Computed values

According to r2SCAN+rVV10, monoclinic Cs2La6N2Te7 (C2/m, no. 12) has a computed direct gap Eg,dir with spin-orbit coupling included of 1.56 eV.